Q: What does HSE06 on r²SCAN geometries give for an O atom (bonded to 2 Ga and 1 Zn; 3.79 Å from the defect) at an O vacancy holding one H (charge -1; as H on metal; the missing O was bonded to 2 Ga and 1 Zn; nearest metals Ga at 1.4 Å, Zn at 1.5 Å, Ga at 2.1 Å, Zn at 3.1 Å and Ga at 3.3 Å) in a-Ga-Zn-O (cation ratio Ga:Zn = 2:1) (remark: such values missed their lab check; a learned potential made the glass; metals trap two of the electrons, and in HSE06 such forms are almost never as stable as charge +1)?
A: The quadrupole coupling C_Q of ¹⁷O is 3.41 MHz.

Q: What does RPBE on rescaled rev-vdW-DF2 geometries give for O at a subsurface interstitial site of Rh(111) (oxygen overlayer of 5.3 atoms/nm² (3 per cell), most loosely bound atom at its most stable interstitial site 2.15–4.3 Å deep, others left adsorbed) (remark: the same calculation in rev-vdW-DF2 missed its lab check on pure metals)?
A: The energy relative to O on the surface is 3.00 eV.

Q: What does HSE06 on r²SCAN geometries give for an O atom (of a hydroxyl; neighbours Ga at 1.88 Å (which has 5 O), Ga at 2.08 Å (6 O); H at 0.968 Å; 0.97 Å from the defect) at interstitial H (charge -1; as a hydroxyl; nearest metals Ga at 2.4 Å, Ga at 2.4 Å, Ga at 2.8 Å, Ga at 3.2 Å and Ga at 3.4 Å) in amorphous Ga2O3 (remark: such values missed their lab check; a learned potential made the glass; metals trap two of the electrons, and in HSE06 such forms are almost never as stable as charge +1; includes a lasting rearrangement of the glass; the sign means little, as η is near 1)?
A: The quadrupole coupling C_Q of ¹⁷O is 6.82 MHz and the field-gradient asymmetry η is 0.94.

Task: estimate the r²SCAN-D4//ωB97X-D3(BJ) result for the gas-phase dissociative ionization e⁻ + Ni(EtCp)(OH) → Ni(OH) + EtCp⁺ + 2 e⁻ (remark: not checked against measurements; a ground state's spin is unsure).
Answer: thermochemical threshold energy at 0 K 11.39 eV

Q: What does ωB97X-D3(BJ) give for gaseous MnO3⁺ (triplet, rearranged, cation of: manganese trioxide)?
A: The shortest Mn-O distance is 1.555 Å.

Task: estimate the transition-state theory on rev-vdW-DF2//r²SCAN+rVV10 result for the reaction O-[C2H6ClSi]* + MoO2Cl2 → O-MoOCl2(O[C2H6ClSi])* at a full inhibitor layer of dichlorodimethylsilane (bound by SiMe2Cl2 + H* → SiC2H6Cl* + HCl; 2.8 per nm²), less one molecule per cell, on OH-terminated amorphous SiO<sub>2</sub> (4.1 OH nm⁻²) (surface cell area 1.45 nm², p = 10 Pa) (remark: not checked against measurements; an unconfirmed saddle; one patch of a glass that a learned potential made; the slab has a lower form; with estimated vibrations).
Answer: log10 of the rate constant of the reaction from the adsorbed state in s⁻¹ (400 °C) -1.2

Task: estimate the DD-PBE0 on HSE06 geometries result for the C<sub>Si</sub>–Sb<sub>Si</sub> pair in Si-I (charge 0, spin 1/2, about C3v symmetry, nucleus: C with 3 Si at 1.94 Å and 1 Sb at 2.58 Å, part of the defect and with the most spin).
Answer: isotropic ¹³C hyperfine coupling a 146 MHz, axial ¹³C hyperfine coupling b (A∥ = a + 2b) 22.2 MHz and net spin on the atom (in its Voronoi cell) 0.263 electrons

Q: What does r2SCAN give for an O atom (neighbours Ga at 1.84 Å (which has 4 O), Ga at 1.85 Å (4 O), In at 2.39 Å (4 O); 3.16 Å from the defect) at an O vacancy holding one H (charge -1; as H on metal; the missing O was bonded to 3 In; nearest metals In at 1.6 Å, In at 2.1 Å, Ga at 3.1 Å, In at 3.5 Å and In at 3.6 Å) in amorphous In-Ga oxide (In:Ga = 1:1) (remark: not checked against measurements; a learned potential made the glass; it may ionize in a larger cell; metals trap two of the electrons, and in HSE06 such forms are almost never as stable as charge +1; without the cell's charged background, about 0.2 eV higher per unit of positive charge; with the core hole its sign may differ)?
A: The initial-state O 1s binding-energy shift (relative to its element's mean in the defect-free film) is 0.02 eV and the initial-state O 1s binding-energy shift (relative to the same atom without the defect) is -0.52 eV.

Task: estimate the RPBE//r²SCAN+rVV10 result for the etch step (*Si)SiF3 + HF(g) → *SiH + SiF4(g) (HF breaking the last Si-Si back bond; once the site has reacted with 2 F2) on Si<sub>0.5</sub>Ge<sub>0.5</sub>(100)(2×1) with one F per dimer atom (Si site with initial bonds d(Si–F) = 1.56, 1.59 and 1.60 Å, d(Si–Si) = 2.34 Å, A<sub>cell</sub> = 1.22 nm²) (remark: not checked against measurements; one random arrangement of the alloy).
Answer: adsorption energy before reaction (negative if bound) 0.02 eV and reaction energy (from the separated reactants to the separated products) -1.99 eV

Q: What does r²SCAN+rVV10 give for Ca-doped wurtzite ZnO with Ca on 25% of cation sites (0 GPa, one Zn<sub>36</sub>Ca<sub>12</sub>O<sub>48</sub> quasirandom supercell, lowest of the unconstrained ferroelectric switching paths found, 48 formula units)?
A: The volume per cation site (at the transition state) is 25.79 Å³, the c/a ratio (at the transition state) is 1.506 and the calculated band gap (at the transition state) is 1.92 eV.

Q: What does harmonic transition-state theory on r²SCAN+rVV10//rev-vdW-DF2 give for the decomposition of surface-bound SiHCl to surface-bound SiH and chlorine adatom on Mo(110) (remark: the same calculation in rev-vdW-DF2 missed its lab check on barriers; the barrier may be far too high, as the path may not begin at the reactant's lowest pose)?
A: The log10 of the forward rate constant in s⁻¹ (200 °C) is 6.8, the log10 of the forward rate constant in s⁻¹ (300 °C) is 7.7, the log10 of the forward rate constant in s⁻¹ (400 °C) is 8.3 and the log10 of the backward rate constant in s⁻¹ (300 °C, per site at unit coverages) is -0.5.

Q: What does r²SCAN+rVV10 give for a short-circuited Ru(0001)/Hf<sub>0.5</sub>Zr<sub>0.5</sub>O<sub>2</sub>(111)/Ru(0001) capacitor with a polar Pca2_1 film (6 cation planes thick, ordered alloy, hcp Ru strained to fit the film, abrupt single-domain model, polarization counted from cubic fluorite, with 1/2 O added and 1/2 H added for each outermost cation at its top interface, polarized toward the top interface, planes counted from the interface that the polarization points away from) (remark: not checked against measurements; the film became distorted at an interface)?
A: The out-of-plane polar cation-anion offset in cation plane 1 is 0.19 Å, the out-of-plane polar cation-anion offset in cation plane 2 is 0.22 Å, the out-of-plane polar cation-anion offset in cation plane 3 is 0.21 Å, the out-of-plane polar cation-anion offset in cation plane 4 is 0.21 Å, the out-of-plane polar cation-anion offset in cation plane 5 is 0.23 Å and the out-of-plane polar cation-anion offset in cation plane 6 is 0.24 Å.

Q: What does B2GP-PLYP-D3(BJ)//ωB97X-D3(BJ) give for the gas-phase ion-pair dissociation e⁻ + CoHF → CoF⁺ + H⁻ + e⁻ (remark: not checked against measurements)?
A: The thermochemical threshold energy at 0 K is 11.04 eV.

Q: What does HISS give for Te on O's site in monoclinic ZrO2 [P21/c] (on the O site with 3 Zr neighbours at a mean 2.09 Å, net spin 1 μB at charge +3 and 0 μB at charge +2, in a metastable form at charge +3) (remark: it has rearranged away from the named sites; one charge is never the lowest (negative U); the host also self-traps holes; such barriers missed their lab check, and real ones can be far lower)?
A: The classical capture barrier from the configuration-coordinate curves (hole capture at charge +2) is 0.74 eV and the Marcus capture barrier (hole capture at charge +2) is 0.50 eV.

Q: What does ωB97M-V/SMD//B3LYP-D4 give for the aqueous cleavage of the Si-H bond of Si(SiH3)3-H (a cluster model of silicon) by HF2⁻ with NH4⁺ (3 further explicit waters, etchant at 1 mol/L, its parts already together, associative path) (remark: this method missed its lab check)?
A: The Gibbs energy barrier at 25 °C (largest rise from the reactants or any minimum reached first) is 88.8 kJ/mol and the log10 of the Eyring rate per bond in s⁻¹ (25 °C, 1 mol/L of preassociated etchant) is -2.8.

Q: What does r2SCAN give for W on Al's site in Ru2Al3 [I4/mmm] (the 2a Al site) (remark: not checked against measurements)?
A: The formation energy relative to that of W's most stable site (extreme Ru-rich limit, where a native defect costs no energy) is 0.00 eV, the formation energy relative to that of W's most stable site (extreme Al-rich limit, where a native defect costs no energy) is 0.00 eV and the formation energy relative to that of W's most stable site (chemical potentials midway between their two extremes) is 0.00 eV.